Calculated properties

At the r2SCAN+rVV10 level, Ba₃SnAs₄ (barium tin arsenide) (space group Pnma) shows a hole mass (along b) of 0.22 m_e, a hole mass (along a) of 0.90 m_e and a hole mass (along c) of 1.2 m_e.
At the r²SCAN level, RbNdO₂ (rubidium neodymium oxide) (space group R3̄m) shows a hole mass (in the ab plane) of 2.3 m_e and a hole mass (along c) of 4.1 m_e.
According to r²SCAN, Gd₂SiO₄Te (space group Pbcm) has a hole mass (along b) of 0.35 m_e, a hole mass (along a) of 7.0 m_e and a hole mass (along c) of 32 m_e.
According to r2SCAN+U, La4FeO8 (space group Cmmm) has a hole mass (along b) of 3.0 m_e, a hole mass (along c) of 4.4 m_e and a hole mass (along a) of 8.1 m_e.
According to r2SCAN+rVV10, Cs2CeS2Cl2 (space group I4/mmm) has a hole mass (in the ab plane) of 0.47 m_e.
According to r²SCAN, Nb₁₂WO₃₃ (niobium tungsten oxide) (space group C2) has a hole mass (along b) of 3.5 m_e and a hole mass (at 3° from c) of 12 m_e.
At the r²SCAN level, RbBa2Nb3O10 (space group P4/mmm) shows a hole mass (in the ab plane) of 1.4 m_e.
According to r2SCAN+rVV10, Fr₂PdCl₅ (francium palladium chloride) (space group P4/mmm) has a hole mass (in the ab plane) of 33 m_e and a hole mass (along c) of 0.047 m_e.
At the r2SCAN+rVV10 level, C₁₆H₁₅NO₂S (space group P1̄) shows a hole mass (along a) of 4.3 m_e.
According to r2SCAN+rVV10, Ag₂SiTeS₄ (space group P1) has a hole mass (at 11° from [1−10]) of 0.77 m_e, a hole mass (at 10° from [111]) of 1.0 m_e and a hole mass (at 13° from [11−1]) of 2.1 m_e.
According to r2SCAN+U+rVV10, KSrCoCl₅ (potassium strontium cobalt chloride) (space group C2/c) has a hole mass (at 10° from [101]) of 8.8 m_e, a hole mass (at 4° from [10−1]) of 13 m_e and a hole mass (along b) of 18 m_e.
At the r2SCAN+rVV10 level, NpI₂Cl₅ (space group P1̄) shows a hole mass (at 6° from [110]) of 12 m_e and a hole mass (at 16° from [101]) of 40 m_e.
According to r²SCAN, BaRuTaO₆ (barium ruthenium tantalum oxide) (space group P312) has a hole mass (in the ab plane) of 6.8 m_e and a hole mass (along c) of 18 m_e.
At the r2SCAN+rVV10 level, C₁₆H₁₂ClFO₃S (space group P1̄) shows a hole mass (at 5° from a) of 3.9 m_e and a hole mass (at 19° from the normal to the ac plane) of 22 m_e.
According to r2SCAN+rVV10, C₂₆H₁₀F₂N₄S₂ (space group P1̄) has a hole mass (at 22° from [01−1]) of 1.5 m_e and a hole mass (at 13° from [011]) of 4.3 m_e.
At the r2SCAN+rVV10 level, Cd₄TeSe₂S (space group I4̄2m) shows a hole mass (in the ab plane) of 0.80 m_e and a hole mass (along c) of 0.64 m_e.
At the r2SCAN+U level, SrMgNi(PO₄)₂ (space group P1̄) shows a hole mass (at 7° from [110]) of 4.9 m_e, a hole mass (at 8° from the normal to the ab plane) of 21 m_e and a hole mass (at 17° from [1−10]) of 38 m_e.
According to r2SCAN+U, FrCoO2 (space group Cmcm) has a hole mass (along c) of 2.5 m_e and a hole mass (along a) of 42 m_e.
According to r2SCAN+rVV10, NbHPo₂ (space group R3m) has a hole mass (in the ab plane) of 0.32 m_e and a hole mass (along c) of 0.88 m_e.
At the r2SCAN+rVV10 level, C₃H₈ClNO₂ (space group P2₁/c) shows a hole mass (along b) of 2.3 m_e and a hole mass (along c) of 3.4 m_e.
At the r2SCAN+rVV10 level, Fr2Tl3Br5 (space group C2/m) shows a hole mass (at 10° from the normal to the bc plane) of 1.3 m_e, a hole mass (at 10° from c) of 4.2 m_e and a hole mass (along b) of 5.1 m_e.
According to r2SCAN+rVV10, C₁₀H₁₂ClNO₂ (space group P1̄) has a hole mass (at 28° from [01−1]) of 3.0 m_e, a hole mass (at 27° from [110]) of 7.2 m_e and a hole mass (at 26° from [1−1−1]) of 19 m_e.
According to r2SCAN+rVV10, Cs₃OF (space group P2₁/m) has a hole mass (along b) of 3.5 m_e, a hole mass (along a) of 4.2 m_e and a hole mass (along c) of 47 m_e.
At the r²SCAN level, BaNd₂Sc₂O₇ (barium neodymium scandium oxide) (space group P4₂/mnm) shows a hole mass (in the ab plane) of 6.4 m_e and a hole mass (along c) of 4.3 m_e.
According to r²SCAN, Gd₂Mo₃O₁₂ (gadolinium molybdenum oxide) (space group C2/c) has a hole mass (at 11° from the normal to the bc plane) of 6.7 m_e, a hole mass (at 11° from c) of 10 m_e and a hole mass (along b) of 17 m_e.
According to r2SCAN+rVV10, Rb₃Y₃TiSe₈ (rubidium yttrium titanium selenide) (space group R3̄m) has a hole mass (in the ab plane) of 0.47 m_e and a hole mass (along c) of 8.6 m_e.
According to r2SCAN+U, Cs2NiSF6 (space group I4/mmm) has a hole mass (in the ab plane) of 29 m_e and a hole mass (along c) of 35 m_e.
According to r²SCAN, LiTeF₅ (space group Cc) has a hole mass (at 2° from c) of 4.4 m_e, a hole mass (at 2° from the normal to the bc plane) of 7.8 m_e and a hole mass (along b) of 17 m_e.
According to r2SCAN+rVV10, RbGdS₂ (rubidium gadolinium sulfide) (space group R3̄m) has a hole mass (in the ab plane) of 0.72 m_e and a hole mass (along c) of 4.6 m_e.
At the r2SCAN+rVV10 level, C₁₄H₁₂N₂O (space group P1̄) shows a hole mass (at 5° from [111]) of 5.2 m_e, a hole mass (at 18° from [1−1−1]) of 14 m_e and a hole mass (at 9° from [01−1]) of 34 m_e.
According to r2SCAN+rVV10, BaIn₂ThTe₄ (barium indium thorium telluride) (space group P2/m) has a hole mass (at 4° from c) of 0.20 m_e, a hole mass (along b) of 0.30 m_e and a hole mass (at 4° from the normal to the bc plane) of 0.39 m_e.
At the r²SCAN level, β-AgGaO₂ shows a hole mass (along b) of 4.4 m_e, a hole mass (along c) of 6.8 m_e and a hole mass (along a) of 10 m_e.